With hybrid DFT (HSE06), we obtain for Ru on Zn's site in zinc-blende ZnSe (F-43m) an ε(2+/+) − E_v of 0.36 eV, an E_c − ε(2+/+) of 2.06 eV, an ε(+/0) − E_v of 1.00 eV, an E_c − ε(+/0) of 1.41 eV, an ε(0/-) − E_v of 1.71 eV and an E_c − ε(0/-) of 0.70 eV.